HSE06 on r²SCAN geometries gives an O atom (bonded to 1 In, 1 Ga and 1 Zn; 3.90 Å from the defect) at interstitial H (charge -1; as H on metal; nearest metals In at 1.9 Å, In at 1.9 Å, Zn at 2.9 Å, Ga at 3.1 Å and Zn at 3.7 Å) in amorphous InGaZnO₄ quenched at 270 K/ps (remark: such values missed their lab check; a learned potential made the glass; usually not the lowest form at this charge) a NQCC C_Q for ¹⁷O of 5.83 MHz.
HSE06 on r²SCAN geometries predicts that an O atom (bonded to 2 In and 1 Ga at 1.94 to 2.12 Å) in amorphous In-Ga mixed oxide with a molar In-to-Ga ratio of 3:1 (pristine, quenched model 4) (remark: such values missed their lab check; a learned potential made the glass) has a NQCC C_Q for ¹⁷O of 5.02 MHz.
HSE06 on r²SCAN geometries predicts that an O atom (bonded to 1 In, 1 Ga and 1 Zn; 3.22 Å from the defect) at an O vacancy holding one H (charge +1; as H on metal; the missing O was bonded to 2 In and 2 Zn; nearest metals Zn at 1.8 Å, Zn at 2.0 Å, In at 2.3 Å, In at 2.6 Å and Ga at 3.4 Å) in a-In–Ga–Zn–O with cation ratio In:Ga:Zn = 2:1:1 (remark: such values missed their lab check; a learned potential made the glass) has a NQCC C_Q for ¹⁷O of 4.61 MHz.
LAK on r²SCAN geometries gives an O atom (bonded to 1 In and 2 Ga; 3.93 Å from the defect) at interstitial H (charge +1; as a hydroxyl; nearest metals Zn at 2.4 Å, Zn at 2.5 Å, In at 2.6 Å, Ga at 2.6 Å and In at 2.7 Å) in a-In–Ga–Zn–O with cation ratio In:Ga:Zn = 1:3:2 (remark: such values missed their lab check; a learned potential made the glass) a NQCC C_Q for ¹⁷O of 6.09 MHz.
HSE06 on r²SCAN geometries predicts that an O atom (neighbours In at 2.09 Å (which has 4 O), In at 2.12 Å (5 O), In at 2.20 Å (7 O), In at 2.54 Å (5 O); 2.68 Å from the defect) at interstitial H (charge -1; as H on metal; nearest metals In at 1.9 Å, In at 1.9 Å, In at 2.7 Å, In at 2.7 Å and In at 3.4 Å) in glassy In₂O₃ (remark: such values missed their lab check; a learned potential made the glass; usually not the lowest form at this charge; includes a lasting rearrangement of the glass) has a NQCC C_Q for ¹⁷O of 2.19 MHz and an electric-field-gradient (EFG) asymmetry η of 0.49.
r²SCAN gives an O atom (bonded to 2 In and 2 Ga; 3.27 Å from the defect) at an O vacancy (charge 0; the missing O was bonded to 1 In, 2 Ga and 1 Zn; nearest metals In at 1.4 Å, Ga at 1.8 Å, Zn at 2.5 Å, Ga at 2.5 Å and Ga at 3.5 Å) in a-In–Ga–Zn–O with cation ratio In:Ga:Zn = 1:2:1 (remark: such values missed their lab check; a learned potential made the glass) a NQCC C_Q for ¹⁷O of -2.50 MHz and an electric-field-gradient (EFG) asymmetry η of 0.87.
HSE06 on r²SCAN geometries predicts that an O atom (bonded to 2 In and 2 Zn at 1.94 to 2.14 Å) in amorphous In-Ga-Zn oxide (In:Ga:Zn = 1:1:2) (defect-free, quenched sample 3) (remark: such values missed their lab check; a learned potential made the glass) has a NQCC C_Q for ¹⁷O of 2.82 MHz.
LAK on r²SCAN geometries gives an O atom (bonded to 2 In and 2 Ga; 2.71 Å from the defect) at an O vacancy (charge 0; the missing O was bonded to 1 In and 2 Ga; nearest metals Ga at 1.2 Å, In at 1.9 Å, Ga at 2.1 Å, Ga at 3.3 Å and Zn at 3.4 Å) in amorphous In-Ga-Zn oxide (In:Ga:Zn = 2:1:2) (remark: such values missed their lab check; a learned potential made the glass; it may ionize in a larger cell) a NQCC C_Q for ¹⁷O of -2.91 MHz.
LAK on r²SCAN geometries gives an O atom (bonded to 4 Zn; to 1 In and 3 Zn without the defect; 2.30 Å from the defect) at interstitial H (charge -1; as a hydroxyl; nearest metals Zn at 2.5 Å, Zn at 2.6 Å, In at 2.7 Å, In at 2.8 Å and Zn at 2.9 Å) in amorphous In-Ga-Zn oxide (In:Ga:Zn = 1:1:4) (remark: such values missed their lab check; a learned potential made the glass; it may ionize in a larger cell; metals trap two of the electrons, and in HSE06 such forms are almost never as stable as charge +1) a NQCC C_Q for ¹⁷O of 3.10 MHz.
HSE06 on r²SCAN geometries predicts that an O atom (bonded to 4 In; 3.01 Å from the defect) at interstitial H (charge +1; as a hydroxyl; nearest metals Zn at 2.3 Å, Zn at 2.6 Å, Zn at 2.7 Å, In at 2.8 Å and In at 2.8 Å) in amorphous In-Ga-Zn oxide (In:Ga:Zn = 4:2:3) (remark: such values missed their lab check; a learned potential made the glass) has a NQCC C_Q for ¹⁷O of 1.94 MHz.
r²SCAN with semicore states gives an O atom (bonded to 3 Ga at 1.85 to 1.94 Å) in amorphous In-Ga mixed oxide with a molar In-to-Ga ratio of 1:5 (pristine, quenched model 1) (remark: such values missed their lab check; a learned potential made the glass) a NQCC C_Q for ¹⁷O of 4.70 MHz.
LAK on r²SCAN geometries gives an O atom (bonded to 2 Ga and 1 Zn; to 3 Ga and 1 Zn without the defect; 2.82 Å from the defect) at interstitial H (charge -1; as a hydroxyl; nearest metals Zn at 2.4 Å, Ga at 2.4 Å, Ga at 2.9 Å, Ga at 3.1 Å and Ga at 3.6 Å) in amorphous Ga-Zn mixed oxide with a molar Ga-to-Zn ratio of 5:1 (remark: such values missed their lab check; a learned potential made the glass; metals trap two of the electrons, and in HSE06 such forms are almost never as stable as charge +1; includes a lasting rearrangement of the glass) a NQCC C_Q for ¹⁷O of 5.22 MHz.
HSE06 on r²SCAN geometries predicts that an O atom (bonded to 3 In and 1 Ga; 3.03 Å from the defect) at interstitial H (charge +1; as a hydroxyl; nearest metals Ga at 2.5 Å, Ga at 2.6 Å, Ga at 2.6 Å, In at 2.8 Å and In at 2.9 Å) in amorphous In-Ga mixed oxide with a molar In-to-Ga ratio of 2:1 (remark: such values missed their lab check; a learned potential made the glass) has a NQCC C_Q for ¹⁷O of -2.98 MHz.
r²SCAN gives an O atom (bonded to 1 In and 2 Ga at 1.86 to 2.10 Å) in amorphous In-Ga oxide (In:Ga = 1:2) (defect-free, quenched sample 1) (remark: such values missed their lab check; a learned potential made the glass) a NQCC C_Q for ¹⁷O of 6.27 MHz and an electric-field-gradient (EFG) asymmetry η of 0.25.
r²SCAN predicts that an O atom (bonded to 1 In and 3 Zn; 3.02 Å from the defect) at an O vacancy (charge 0; the missing O was bonded to 1 In, 1 Ga and 2 Zn; nearest metals Ga at 1.5 Å, In at 2.0 Å, Zn at 2.1 Å, Zn at 2.8 Å and Zn at 2.9 Å) in amorphous In-Ga-Zn oxide (In:Ga:Zn = 5:1:6) (remark: such values missed their lab check; a learned potential made the glass) has a NQCC C_Q for ¹⁷O of 1.42 MHz and an electric-field-gradient (EFG) asymmetry η of 0.82.
r²SCAN gives an O atom (bonded to 2 In, 1 Ga and 1 Zn; 2.99 Å from the defect) at an O vacancy holding one H (charge -1; as H on metal; the missing O was bonded to 2 In and 1 Ga; nearest metals In at 2.0 Å, In at 2.3 Å, Ga at 2.4 Å, Ga at 3.0 Å and Zn at 3.5 Å) in a-In–Ga–Zn–O with cation ratio In:Ga:Zn = 3:1:2 (remark: such values missed their lab check; a learned potential made the glass; metals trap two of the electrons, and in HSE06 such forms are almost never as stable as charge +1) a NQCC C_Q for ¹⁷O of 3.35 MHz and an electric-field-gradient (EFG) asymmetry η of 0.57.